crystal  symmetry  case  theory  remark  result
slab of Ge(111) whose top-layer atoms are each capped with one H  -  etch step (*Ge)SiH2(OH) + HF(g) + H2O(g) → *GeH + H2O(g) + SiH2F(OH)(g) (HF breaking the last Si-Ge back bond, with H2O as the proton's relay), periodic slab with a lateral area of 1.25 nm²  transition-state theory on HSE06-D3(BJ)//r2SCAN+rVV10 with a ωB97M-V cluster correction  r2SCAN+rVV10 missed its lab check on barriers  log₁₀ of the surface reaction rate constant k (s⁻¹) from the adsorbed state at 25 °C -7.4; log₁₀ of the surface reaction rate constant k (s⁻¹) from the adsorbed state at 250 °C 0.0; log₁₀ of the surface reaction rate constant k (s⁻¹) from the adsorbed state at 600 °C 3.9
B(CH3)2(N(CH3)2) + SiH3CH3 product channel of the gas-phase B(CH3)3 + SiH3N(CH3)2 reaction  -  -  ωB97M-V//ωB97X-D3(BJ)  not checked against measurements  enthalpy of reaction at 298 K -79.6 kJ mol⁻¹; Gibbs free energy of reaction at 100 °C and 1 bar -72.8 kJ mol⁻¹; Gibbs free energy of reaction at 200 °C and 1 bar -71.6 kJ mol⁻¹; Gibbs free energy of reaction at 300 °C and 1 bar -70.4 kJ mol⁻¹; Gibbs free energy of reaction at 400 °C and 1 bar -69.3 kJ mol⁻¹
polar orthorhombic HfO2  Pca2_1, no. 29  Al–Ta complex (Al(Hf)–Ta(Hf)), charge -1, spin 1/2, about C1 symmetry, nucleus: Hf with 7 O at 2.03 to 2.29 Å, 3.46 Å from the atom with the most spin  DD-PBE0 on HSE06 geometries  the electron may be partly the host's own  spin-up minus spin-down electron count in the atom's Voronoi cell 0.003 electrons
Ca2Pt2Cd  Immm, no. 71  J ∥ [010] on (100), single crystal, Fuchs-Sondheimer-type diffuse surfaces with p = 0  r2SCAN + a Boltzmann size-effect model  not checked against measurements; its bulk resistivity comes from a calculation that missed its lab check  square-wire resistivity at 295 K and 5 nm linewidth 30.4 μΩ·cm; square-wire resistivity at 295 K and 10 nm linewidth 20.8 μΩ·cm; square-wire resistivity at 295 K and 20 nm linewidth 15.7 μΩ·cm
iPr-amd adsorbed on Al-terminated NiAl(100)  -  iPr-amd: N,N'-diisopropylacetamidinate  r2SCAN+rVV10//rev-vdW-DF2  the same calculation in rev-vdW-DF2 missed its lab check  E_form (ref. CH4(g), NH3(g), H2(g)) 4.70 eV
3C-SiC(001)-2x1, H-covered except at the site  -  reaction SiH3* → SiH2* + H* (decomposition of an adsorbed fragment; the group's H moves to a surface Si atom that is bonded to its site) at the two atoms of one dimer (Si-SiH3 and bare Si), 1.52 nm² slab cell  rev-vdW-DF2//r2SCAN+rVV10  not checked against measurements  energy of the products relative to the reactants 0.09 eV
InGaZnO4  P2/m, no. 10  W–Zn complex (W(In)–Zn(Ga)), Ga and Zn ordered in rows, charge +1, spin 1/2, on the In site with 6 O at a mean 2.19 Å, about C1 symmetry, nucleus: O with 1 W at 2.03 Å, 1 Zn at 2.04 Å and 2 In at 2.21 to 2.24 Å, 2.03 Å from the atom with the most spin  r2SCAN on HSE06 geometries  in a test radical the isotropic part was over 25% off the all-electron value  ¹⁷O isotropic hyperfine coupling constant -8.99 MHz; ¹⁷O anisotropic hfi parameter (A∥ − a)/2 -4.42 MHz
amorphous Al2O3 film on amorphous InGaZnO4  -  Zn atom (bonded to 1 H at 1.63 Å and 3 O at 1.97 to 2.03 Å; bonded to the added H; 5.9 Å into the amorphous InGaZnO4 from the interface) at an O vacancy with added 2 H (charge +2; 6.8 Å into the amorphous InGaZnO4 from the interface) in a stack  HSE06 ΔSCF  atoms' shifts narrowly missed their lab check; one small model of the interface; includes a wider rearrangement of the stack; atoms move off their sites  defect-induced shift in the Zn 2p binding energy of the same atom 0.44 eV
adsorbate-free Pd (111) facet  -  surface Pd atom (bonded to 9 Pd, and to Al of the adsorbate; level with the adsorbate-free surface's top heavy atom; one of 3 alike) beside reacted AlEt3 (split into C2H5Al (on Pd) and 2 × C2H5 (on Pd)), adsorbed at an areal density of 0.95/nm²  r2SCAN ΔSCF on r2SCAN+rVV10 geometries  its lab check passed, but had no case like this; other products may be lower  EB(Pd 3d5/2) (EF = 0, calibrated to one experimental line) 335.48 eV; Pd 3d5/2 core-level shift with respect to the substrate line 0.40 eV; Pd 3d5/2 XPS shift due to initial-state effects, measured from the substrate's own peak -0.09 eV; Pd 3d5/2 core-level shift from the substrate line (final-state part only) 0.49 eV
diffusion of B along the Rh(111)–β-Si3N4(0001) coincidence boundary  -  lattices matched 25:3 by surface cells, in-plane rotation 30°, Si3N4 lattice strained to fit by 2% and 2%  RPBE  the same calculation in r2SCAN missed its lab check; an idealized interface  energy barrier for interstitial boron migration parallel to [-101] 1.34 eV; energy barrier for interstitial boron migration parallel to [1-21] 1.34 eV
rock-salt PbSe  Fm-3m  Be on Pb's site  HSE06  -  nearest-neighbor Be-Se distance (charge state 0) 2.16 angstrom; Be dopant offset from the lattice site at q = 0 1.29 angstrom
adsorbate-free α-Al2O3(1-102)  -  ordered monolayer of the phosphonic acid C18H39O3P (R-PO(OH)2 → RPO3H* + H*, R = octadecyl, H* on a surface anion), 2.74 molecules/nm², 2 per cell  r2SCAN+rVV10 on rev-vdW-DF2 geometries  this kind of calculation missed its lab check; such changes were mostly too negative; protons moved, so the layer isn't quite the equation's product  work function shift ΔΦ on coating (vacuum-level step, excluding band bending) -0.25 eV
β-ZrF4(100) slab with one ZrF4 unit added  -  reaction Zr* + 4 F* + 3 HCOOH(g) → ZrF(HCOO)3(g) + 3 HF(g) at the added Zr atom (originally bonded to 6 F), lateral cell area of 1.54 nm²  r2SCAN+rVV10  this method missed its lab check on which materials etch  overall reaction energy per atom removed 2.53 eV
dissociation of HfF4* into HfF3* and F* on the Si-terminated HfSi(210) surface (lattice parameters b < c < a)  -  -  harmonic transition-state theory on optB88-vdW//rev-vdW-DF2  the same calculation in rev-vdW-DF2 missed its lab check on barriers  decadic logarithm of the forward rate coefficient in s⁻¹ at 200 °C 4.7; decadic logarithm of the forward rate coefficient in s⁻¹ at 300 °C 6.3; decadic logarithm of the forward rate coefficient in s⁻¹ at 400 °C 7.3; common logarithm of the rate constant of the back reaction in s⁻¹ per site, at 300 °C and unit coverages 9.1; log10 of the reactive sticking coefficient at 300 °C 0.0
wurtzite AlN  P6_3mc, no. 186  B–Be complex (B(Al)–Be(Al)), charge 0, spin 1/2, about C1 symmetry, nucleus: Al with 4 N at 1.88 to 1.93 Å, 4.3 Å from the atom with the most spin  HSE06  the isotropic part lacks core polarization  smallest-magnitude principal value of the ²⁷Al hyperfine tensor 9.03 MHz; principal ²⁷Al hyperfine coupling of second-largest magnitude 9.08 MHz; aluminum-27 A-tensor principal value with the largest magnitude 17.2 MHz
bare SnO2(110) in the rutile structure  -  ordered monolayer of the phosphonic acid C11H25O4P (R-PO(OH)2 → RPO3H* + H*, R = 11-hydroxyundecyl, H* on a surface anion), 2.33 molecules/nm², 1 per cell  r2SCAN+rVV10 on rev-vdW-DF2 geometries  this kind of calculation missed its lab check; sensitive to the slab's thickness; such changes were mostly too negative; protons moved, so the layer isn't quite the equation's product  work function shift ΔΦ on coating (vacuum-level step, excluding band bending) -1.27 eV
reaction in water in which H2O2, acting with NH3, oxidizes the Ge–Si bond of GeH(SiH3)2-SiH3 (a molecular model of SiGe)  -  stepwise oxidation mechanism, with 3 additional explicit waters, etchant as a preformed complex at 1 M  B3LYP-D4/C-PCM  this method missed its lab check; ωB97M-V's barriers for Ge and SiGe are far above those from measured etch rates  Gibbs free energy increase at 25 °C between the two points that define the ωB97M-V barrier 79.6 kJ mol⁻¹
Sn–O bond cleavage in Sn(OH)3-OSn(OH)3 (a cluster model of SnO2) by H3PO4 in aqueous solution  -  no further explicit waters, etchant at 1 mol/L, an alternative to the lowest path found, a path on which the metal first binds the new group  ωB97M-V/SMD//B3LYP-D4  this method missed its lab check; the metal has fewer neighbors than in many solids, so may react far more easily than its film; the metal may hold too few waters; ωB97M-V's barriers on metals are below measured ones; forms with a further bridge, which can be much lower, were left out  Gibbs energy of activation at 25 °C taken as the largest increase from the reactants or any preceding minimum 44.5 kJ mol⁻¹
MgO  Fm-3m  Tc on Mg's site, charge 0, spin 1/2, about D4h symmetry  PBEsol on HSE06 geometries  -  spin population summed over all Mg atoms 0.02 electrons; spin population summed over all O atoms 0.19 electrons; spin population summed over all Tc atoms 0.79 electrons
the gas-phase protolysis Ru(dmpd)2 + HI → Ru(dmpd)I + Hdmpd  -  Hdmpd: 2,4-dimethyl-1,3-pentadiene, dmpd: 2,4-dimethylpentadienyl  r2SCAN-D4//ωB97X-D3(BJ)  the same calculation in ωB97M-V missed its lab check on activation energies  enthalpy of the singlet transition state for step 1 of 2 relative to the separated reactants at 298 K -6.6 kJ mol⁻¹
Ba-doped polar orthorhombic Hf0.5Zr0.5O2 (Pca2₁) with Ba on 3.12% of cation sites and charge-compensating vacancies on 1.56% of O sites  -  (001) film under -3% biaxial strain, one quasirandom Zr16Hf15BaO63 supercell, lowest of the unconstrained polarization-reversal paths found, 32 f.u. reversed  r2SCAN  not checked against measurements; the path passes a structure below both polar states  transition-state energy for polarization switching, relative to the initial polar state 24.2 meV per formula unit
reaction Ru(CH2CHCHCH2)(PhEt)* + O* → Ru(CH2CHCCH2)(PhEt)* + OH* on Ru(10-15) precovered with 5.9 O per nm²  -  1.69 nm² cell, PhEt: ethylbenzene  harmonic transition-state theory on rev-vdW-DF2  this method missed its lab check on clean surfaces' barriers; the layer rearranges into a higher form than its reference, and a lower one may exist; the search may have missed a lower arrangement of the layer; may be too fast, as any rise to the separated fragments isn't counted  log10 of the forward rate constant in site⁻¹ s⁻¹ at 200 °C and unit coverages -4.0; log10 of the forward rate constant in site⁻¹ s⁻¹ at 300 °C and unit coverages -1.0; log10 of the forward rate constant in site⁻¹ s⁻¹ at 400 °C and unit coverages 1.1
the gas-phase dissociation TiH(iPr)3⁺ (rearranged) → TiH(iPr)2⁺ + iPr  -  -  ωB97M-V//ωB97X-D3(BJ)  not checked against measurements  dissociation energy D_0 2.38 eV
detachment of the CCHCHCHCH ring from Mo(cyclo[CCHCHCHCH])(CO)2(NO)* on Mo(110), with the ring and Mo(CO)2(NO) both remaining adsorbed  -  -  harmonic transition-state theory on r2SCAN+rVV10//rev-vdW-DF2  the same calculation in rev-vdW-DF2 missed its lab check on barriers; a ligand is bound by another atom than usual; an adsorbate's ring lies on the surface, and has nearly left its metal; the barrier may be far too high, as the path may not begin at the reactant's lowest pose  decadic logarithm of the forward rate coefficient in s⁻¹ at 200 °C -2.1; decadic logarithm of the forward rate coefficient in s⁻¹ at 300 °C 0.5; decadic logarithm of the forward rate coefficient in s⁻¹ at 400 °C 2.4